First-principles data

compound, symmetry, case, functional, remark, surface energy [J/m2]
FeCo2NiB2, "Fmm2, orthorhombic", "(110) facet, slab thickness = 7.2 Å", optB86b-vdW, doubtful: it includes the strain energy of another functional's geometry, 2.85
L10 NiFe, "P4/mmm, tetragonal", "(110) facet, slab thickness = 3.5 Å", r2SCAN, doubtful: it includes the strain energy of another functional's geometry, 2.48
GaAlS3, "C2/m, monoclinic", "(001) facet, slab thickness = 20.3 Å", PET-OMAD-S (machine-learned potential), -, 0.68
HfSnS4, "Pc, monoclinic", "(010) facet, slab thickness = 6.3 Å", AM05, doubtful: it includes the strain energy of another functional's geometry, 0.38